Calculated properties

[GGA-PBEsol] Ru₅CoNi (R3m): ΔEf = 0.15 eV per atom
[HSE] CdMg7S5Se3 (P3m1) (remark: doubtful: it includes the strain energy of another functional's geometry): ΔEf = -1.39 eV per atom
[RPA@r2SCAN] TiNiCu2 (P4/nmm): ΔEf = -0.18 eV per atom
[r2SCAN-L] HfSnS2Se2 (P-3m1) (remark: doubtful: it includes the strain energy of another functional's geometry): ΔEf = -0.99 eV per atom
[r²SCAN] ZrNbFe3Co (R3m) (remark: doubtful: it includes the strain energy of another functional's geometry): ΔEf = -0.05 eV per atom
[PET-MAD-S 1.6 (machine-learned potential)] TaMo₂S₃Se₃ (Cm) (remark: doubtful: it includes the strain energy of another functional's geometry): ΔEf = -0.85 eV per atom
[MACE-MPA-0 (machine-learned potential)] PtNi₅Al₆ (Cmmm): ΔEf = -0.70 eV per atom
[GGA-PBEsol] PbSn₂CdTe₄ (Pmm2): ΔEf = -0.29 eV per atom